First-principles data

Formula	Symmetry	System	Method	Remark	Result
a-InGaO (In:Ga = 1:1)	-	O atom (bonded to 2 In and 1 Ga; 3.86 Å from the defect) at interstitial H (charge -1; as a hydroxyl; nearest metals Ga at 2.3 Å, Ga at 2.6 Å, In at 2.6 Å, Ga at 2.6 Å and In at 2.7 Å)	r2SCAN	not checked against measurements; a learned potential made the glass; metals trap two of the electrons, and in HSE06 such forms are almost never as stable as charge +1; includes a lasting rearrangement of the glass; without the cell's charged background, about 0.2 eV higher per unit of positive charge; with the core hole its sign may differ	initial-state oxygen 1s core-electron binding energy minus its mean value in the film without defects 0.02 eV; initial-state ΔBE(O 1s) vs. the same atom without the defect 0.23 eV
α-cristobalite SiO2(101) surface with 4.9 NH2/nm²	-	band of the N-H stretch of weakly hydrogen-bonded NH2 bonded to Hf and Si (one mode per cell) at the reacting site after the step N-H* + HfCl4 → N-HfCl3* + HCl, cell covering 1.6 square nanometres	HSE06-D3(BJ)	such values missed their lab check in r2SCAN+rVV10; one of several forms of this termination; the product may have lower forms	harmonic wavenumber 3430 cm^-1
rhombohedral LaAlO3	R-3c	Cr on Al's site, net spin 2 μB at charge +1 and 3 μB at charge 0	r2SCAN	this method missed its lab check	donor level (+1/0) above Ev 1.07 eV; donor level (+1/0) below Ec 3.32 eV
PtSi	Pnma	Cl on Si's site	r2SCAN	not checked against measurements; the crystal distorts easily, so it may depend on the cell	defect formation energy relative to the lowest-energy Cl site at the Si-rich limit where a native defect becomes spontaneous 0.16 eV
HfZrO4	Pc	La on Hf's site next to N on O's site, polar orthorhombic phase, Hf and Zr in alternate (001) planes, charge +1, spin 1/2, on the O site with 2 Hf and 2 Zr at a mean 2.19 Å, about C1 symmetry, nucleus: O with 1 N at 1.36 Å, 1 Hf at 2.27 Å and 2 Zr at 2.35 to 2.38 Å, 1.36 Å from the atom with the most spin	HSE06	this charge is never the stable one	¹⁷O Fermi contact term -24.6 MHz; ¹⁷O anisotropic HFCC A_aniso (A∥ = A_iso + 2A_aniso) -39.5 MHz; ¹⁷O CQ -11.0 MHz; EFG asymmetry (Vxx − Vyy)/Vzz 0.20; ∫(ρ↑ − ρ↓) dV over the atom's Voronoi cell 0.221 electrons; s-orbital spin population in the atom's PAW sphere 0.004 electrons
a-GaZnO (Ga:Zn = 2:1)	-	O atom (neighbours Ga at 1.80 Å (which has 4 O), Ga at 1.81 Å (4 O), Zn at 1.94 Å (4 O); 2.79 Å from the defect) at an O vacancy (charge +2; the missing O was bonded to 2 Ga and 1 Zn; nearest metals Zn at 2.2 Å, Ga at 2.7 Å, Ga at 3.3 Å, Ga at 3.5 Å and Zn at 3.5 Å)	r2SCAN with a full core hole	such values missed their lab check; a learned potential made the glass	change in oxygen K-edge X-ray absorption onset energy from that of the same atom without the defect -0.14 eV; ΔE_centroid (O K-edge XAS, relative to the same atom without the defect) 0.05 eV
bare Nb(110)	-	ordered monolayer of the carboxylic acid C19H38O2 (R-COOH → RCOO* + ½ H2, R = octadecyl), 4.34 molecules per nm², 1 per cell	rev-vdW-DF2	this kind of calculation missed its lab check; such changes were mostly too negative; a carboxylate has bent over, and binds through its carbon too	work function difference (coated minus uncoated) -1.24 eV
Si(100)-(2×1), with one OH and one H on each dimer, and every OH on the same side of the row	-	surface O atom (bonded to H and Si, and to B of the adsorbate; donating an H bond to O; level with the adsorbate-free surface's top heavy atom) beside intact adsorbed BMe3, coverage 0.85 per nm²	PBEsol ΔSCF on r2SCAN+rVV10 geometries	its lab check passed, but had no case like this; the surface is metastable, as it has a lower form	O 1s binding energy (referenced to the vacuum level of the adsorbate-free surface, calibrated to one measured line) 537.11 eV
reaction Rh(Me-amd)(CO)2* → Rh(CO)2* + Me-amd* on Rh(111) precovered with 10.2 H per nm²	-	1.57 nm² cell, Me-amd: N,N'-dimethylacetamidinate	harmonic transition-state theory on r2SCAN+rVV10//rev-vdW-DF2	the same calculation in rev-vdW-DF2 missed its lab check on clean surfaces' barriers; the barrier may be far too high, as the path may not begin at the reactant's lowest pose; DFT didn't follow the whole path; the slab's lower magnetic state isn't used; may be too fast, as any rise to the separated fragments isn't counted	log10(sr) at 300 °C, with sr the reactive sticking coefficient without blocking by the layer 0.0
zinc-blende BN	-	Ti_i defect, uncharged	HSE06	from a small supercell, whose images affect the defect strongly	on-site IFC of Ti (softest axis) 46.3 eV/Å²; intermediate principal value of the onsite force-constant tensor Φii of the titanium atom 46.3 eV/Å²; largest eigenvalue of the on-site force-constant matrix of Ti 91.1 eV/Å²
non-crystalline GeSe	-	reaction Ge-Ge + H2S → Ge-SH + H-Ge of one molecule with one Ge-Ge bond, at the bond site of the lowest-energy saddle point identified	r2SCAN on r2SCAN+rVV10 geometries	barely checked against measurements; a learned potential made the glass; probably about 0.2 eV too low, to judge by coupled cluster on molecules	barrier to reaction from the molecule's energetically most favourable state beside the bond 0.50 eV
clean m-HfO2(001)	-	surface O atom (bonded to 2 Hf, and to Si of the adsorbate; 0.1 Å below the adsorbate-free surface's top heavy atom) beside intact adsorbed trisilylamine, 0.95 nm⁻² coverage	r2SCAN on r2SCAN+rVV10 geometries	the surface is metastable, as it has a lower form; at best metastable, as a reacted form is lower; a bond of the surface opens	Bader charge on O in the ground state -1.49 e; QTAIM charge of O in the presence of the core hole, including the hole's charge -0.88 e
reaction Ir(C2H4)2(acac)* → Ir(CH3C(O)CC(CH3)O)(C2H4)2* + H* on Ir(211) precovered with 7.7 O per nm²	-	1.82 nm² cell, acac: acetylacetonate	r2SCAN+rVV10//rev-vdW-DF2	the same calculation in rev-vdW-DF2 missed its lab check on clean surfaces' barriers	activation barrier relative to the adsorbed reactant 1.49 eV; saddle-point energy with respect to the gaseous reactant -1.23 eV; ETS(covered) − ETS(clean), both relative to the gas phase 1.75 eV
4H-SiC	-	(B_Si–C_Si) defect complex, 4H polytype, charge 0, spin 1/2, on the quasi-cubic site of Si and the quasi-cubic site of Si, about C1 symmetry, nucleus: B with 3 C at 1.64 Å, part of the defect, 2.64 Å from the atom with the most spin	HSE06	in a test radical the isotropic part was over 25% off the all-electron value	smallest-magnitude principal value of the ¹¹B hyperfine tensor 0.81 MHz; intermediate-magnitude principal value of A(¹¹B) 0.93 MHz; principal ¹¹B hyperfine coupling constant with the largest absolute value 5.23 MHz; core-polarization contribution to the ¹¹B isotropic hyperfine coupling constant 0.15 MHz
C	Fd-3m	(Al_C–V_C) defect complex, spin magnetic moments of 2 and 1 μB in charge states -1 and -2, respectively	r2SCAN	this method missed its lab check	double acceptor level (-1/-2) above Ev 2.41 eV; double acceptor level (-1/-2) below Ec 1.95 eV
Bi_3 supported on β-Si3N4 (10-10) with 4.5 NH2 per nm² and 4.5 NH per nm²	-	most favorable adsorption geometry found, cluster unreacted with the surface	rev-vdW-DF2	the same calculation in r2SCAN+rVV10 missed its lab check; may include a change of the surface itself	adatom detachment energy (one atom, final state an isolated adatom) 2.27 eV